PBE predicts that tetragonal Y₅Ni₁₅B₄ [P4/mmm, #123] has a net magnetic moment of 0.00 μB per atom.
PBE0@PBE gives Na6PbO5 [I4mm] a theoretical band gap of 3.18 eV.
rVV10 predicts that BiBr [C2/m] (remark: doubtful: the gap is so narrow that the bands may be inverted) has a mean electron effective mass of 0.13 electron masses.
PBEsol predicts that monoclinic ordered Sc₀.₆₂₅Al₀.₁₂₅In₀.₂₅N [P2, #3] (-0.75% (001) biaxial strain) has a volume of 11.1 Å³ per atom.